First-principles data

formula & symmetry & system & functional & vacuum work function [eV] \\
\hline
Ni$_4$Cu & I4/m & (110) facet, 3.9 Å thick film & vdW-DF-cx & 4.17 \\